| crystal | symmetry | functional | calculated energy gap [eV] |
|---|---|---|---|
| cubic Cs₁₆TeF₁₅ | Fm3̄m, cubic | DFT (r2SCAN) | 0.55 |
| rhombohedral Ba₂₄Bi₁₅O₆₀(PO₄) | R3m, rhombohedral | hybrid DFT (HSE06) | 2.82 |